CaIn₂As₂ (R3̄m) by r2SCAN+rVV10 => rms atomic displacement of calcium per Cartesian direction at 298 K 0.107 angstrom, rms atomic displacement of indium per Cartesian direction at 298 K 0.105 angstrom, rms atomic displacement of arsenic per Cartesian direction at 298 K 0.098 angstrom